Q: What does optB88-vdW//rev-vdW-DF2 give for MoO2Cl2* → MoO2Cl* + Cl* on Mo(110) already carrying 3.6 × 10¹⁴ C2H5/cm² (surface cell area 1.12 nm²) (remark: the same calculation in rev-vdW-DF2 missed its lab check on clean surfaces' barriers; it may split as it lands; no saddle, and the path may rise further)?
A: The energy of the proposed path's top above the adsorbed reactant is 0.15 eV.